We ran vdW-DF3-opt1 on monoclinic YGaI4 (No. 12) and found that its softest optical mode frequency at q = 0 (negative if unstable) is 34.19 cm⁻¹. We ran PET-MAD-S 1.6 (machine-learned potential) on rhombohedral Al5AsSb4 (No. 160) (at 6 GPa) and found that its softest optical mode frequency at q = 0 (negative if unstable) is 33.63 cm⁻¹.